{"formula": "B20 CoSi", "sg": "P213", "case": "+3% biaxial strain in the (001) plane, other dimensions held", "xc": "GFN1-xTB (tight binding)", "energy relative to the unstrained structure [meV atom⁻¹]": 25.84, "half-trace of the in-plane stress tensor (compression negative) [GPa]": 10.88}
{"formula": "chalcopyrite copper gallium diselenide", "sg": "I-42d, tetragonal", "case": "under uniaxial strain of +1% in the [001] direction, other dimensions fixed", "xc": "PBEsol+D3(BJ)", "energy relative to the unstrained structure [meV atom⁻¹]": 0.663, "uniaxial stress (tension positive) [GPa]": 0.964}
{"formula": "In5P2As2Sb", "sg": "Imm2, orthorhombic", "case": "(001) plane strained biaxially by +3%, remaining dimensions unchanged", "xc": "DFT-PBE", "energy relative to the unstrained structure [meV atom⁻¹]": 16.75, "half-trace of the in-plane stress tensor (compression negative) [GPa]": 2.849}
{"formula": "SnSiO4", "sg": "Cmmm, orthorhombic", "case": "under +1.8% shear between [100] and [001]", "xc": "DFT-PBEsol", "energy relative to the unstrained structure [meV atom⁻¹]": 2.090, "shear stress [GPa]": 3.651}